Computed values

When a Zn atom (neighbours O at 1.94, 1.94, 1.96 and 2.06 Å; nearest metal Ga at 2.91 Å; 4.58 Å from the defect) at an O vacancy holding one H (charge 0; as H on metal; the missing O was bonded to 1 Ga and 3 Zn; nearest metals Zn at 1.9 Å, Zn at 2.1 Å, Ga at 2.1 Å, Zn at 3.0 Å and Ga at 3.3 Å) in amorphous Ga-Zn oxide (Ga:Zn = 1:1) is calculated with LAK on r²SCAN geometries (remark: a learned potential made the glass; the structure isn't a minimum in HSE06; it may ionize in a larger cell; this form is never the stable one in HSE06), the net s spin on the atom (in its PAW sphere) is 0.007 electrons, the net p spin on the atom (in its PAW sphere) is 0.001 electrons and the net d spin on the atom (in its PAW sphere) is 0.002 electrons.
We ran HSE06 on r²SCAN geometries on a Zn atom (neighbours O at 1.93, 1.94 and 1.98 Å; H at 1.71 Å; nearest metal Zn at 2.87 Å; 1.71 Å from the defect) at an O vacancy holding one H (charge 0; as H on metal; the missing O was bonded to 2 Ga and 1 Zn; nearest metals Zn at 1.6 Å, Ga at 1.9 Å, Ga at 2.7 Å, Zn at 2.8 Å and Zn at 3.6 Å) in InGaZnO4 in a low-density amorphous state at 5.24 g/cm³ (remark: a learned potential made the glass; this form is never the stable one in HSE06) and found that its net s spin on the atom (in its PAW sphere) is 0.006 electrons, its net p spin on the atom (in its PAW sphere) is 0.008 electrons and its net d spin on the atom (in its PAW sphere) is 0.003 electrons.
When an H atom (neighbours In at 1.77 Å (which has 4 O), In at 1.91 Å (5 O); nearest O at 2.34 and 2.67 Å) at an O vacancy with one H 3.4 Å away (charge 0; as H on metal; the missing O was bonded to 3 In and 1 Ga; the metals nearest to the vacant site are In at 1.6 Å, Ga at 2.2 Å, In at 2.3 Å, In at 3.3 Å and Ga at 3.6 Å) in amorphous InGaO_x (In/Ga = 1/1) is calculated with HSE06 on r²SCAN geometries (remark: a learned potential made the glass; this form is never the stable one in HSE06), the net s spin on the atom (in its PAW sphere) is 0.003 electrons.
We ran LAK on r²SCAN geometries on an In atom (neighbours O at 2.04, 2.05, 2.06 and 2.07 Å; nearest metal Zn at 3.10 Å; 4.34 Å from the defect) at an O vacancy with one H 2.7 Å away (charge 0; as H on metal; the missing O was bonded to 1 In and 3 Zn; the metals nearest to the vacant site are Zn at 1.9 Å, Zn at 2.0 Å, In at 2.2 Å, Zn at 2.2 Å and Zn at 3.1 Å) in amorphous indium gallium zinc oxide with an atomic ratio of In:Ga:Zn = 5:1:6 (remark: a learned potential made the glass; it may ionize in a larger cell; this form is never the stable one in HSE06) and found that its net s spin on the atom (in its PAW sphere) is 0.008 electrons, its net p spin on the atom (in its PAW sphere) is 0.003 electrons and its net d spin on the atom (in its PAW sphere) is 0.000 electrons.
We ran HSE06 on r²SCAN geometries on an O atom (neighbours In at 2.10 Å (which has 5 O), In at 2.17 Å (5 O), In at 2.27 Å (6 O), In at 2.34 Å (5 O); 2.79 Å from the defect) at an O vacancy with one H 3.6 Å away (charge 0; as H on metal; the missing O was bonded to 4 In; the metals nearest to the vacant site are In at 2.0 Å, In at 2.2 Å, In at 2.4 Å, In at 2.5 Å and In at 3.5 Å) in amorphous InZnO_x (In/Zn = 5/1) (remark: a learned potential made the glass; it may ionize in a larger cell; this form is never the stable one in HSE06) and found that its net s spin on the atom (in its PAW sphere) is 0.005 electrons and its net p spin on the atom (in its PAW sphere) is 0.034 electrons.
When a Ga atom (neighbours O at 1.84, 1.86 and 1.90 Å; nearest metal Zn at 3.14 Å; 1.94 Å from the defect) with the most spin in its sphere at an O vacancy holding one H (charge 0; as H on metal; the missing O was bonded to 1 In, 1 Ga and 2 Zn; nearest metals Zn at 1.8 Å, Ga at 1.9 Å, Zn at 2.1 Å, In at 2.6 Å and Zn at 3.3 Å) in amorphous In-Ga-Zn oxide (In:Ga:Zn = 4:2:3) is calculated with r2SCAN (remark: a learned potential made the glass; it may ionize in a larger cell; this form is never the stable one in HSE06), the net s spin on the atom (in its PAW sphere) is 0.115 electrons, the net p spin on the atom (in its PAW sphere) is 0.084 electrons and the net d spin on the atom (in its PAW sphere) is 0.007 electrons.
When a Ga atom (neighbours O at 1.81, 1.88 and 2.00 Å; nearest metal Ga at 2.81 Å; 3.19 Å from the defect) with the most spin in its sphere at an O vacancy holding one H (charge 0; as H on metal; the missing O was bonded to 3 Ga; nearest metals Ga at 2.1 Å, Ga at 2.3 Å, Ga at 2.5 Å, Ga at 3.2 Å and In at 3.4 Å) in amorphous InGaO_x (In/Ga = 1/5) is calculated with r2SCAN (remark: a learned potential made the glass; this form is never the stable one in HSE06), the net s spin on the atom (in its PAW sphere) is 0.136 electrons, the net p spin on the atom (in its PAW sphere) is 0.113 electrons and the net d spin on the atom (in its PAW sphere) is 0.004 electrons.